First-principles data

With DFT (PBE), we obtain for CrFeTe$_2$ (chromium iron telluride) (space group No. 51) ((1,1) superlattice) (remark: not the ground state) a magnetization M of 1.26 μB/atom.
With DFT (PBEsol), we obtain for FeCuNi$_2$ intermetallic (space group No. 10) a magnetization M of 0.98 μB/atom.
With DFT-LDA, we obtain for a 2D sheet of VSSe (180°-twisted bilayer, Se-on-Se stacking) a magnetization M of 0.00 μB/atom.
Calculations on RhNiCu intermetallic (space group No. 44) with DFT-LDA yield a magnetization M of 0.33 μB/atom.